We ran HSE06 on a neutral Cl-site vacancy in Rb₂KRhCl₆ [P-3m1, #164] (periodic cell with 30 atoms) and found that its calculated widest gap near the Fermi level is 2.786 eV, its calculated gap between filled and empty levels is 2.786 eV, its net spin moment of the cell is 1 μB and its largest spin moment on one atom is 0.742 μB.
We ran LDA on a neutral O interstitial in Na₂ZnGeO₄ [Pc, #7] (periodic cell with 32 atoms) and found that its calculated widest gap near the Fermi level is 2.109 eV and its calculated gap between filled and empty levels is 2.109 eV.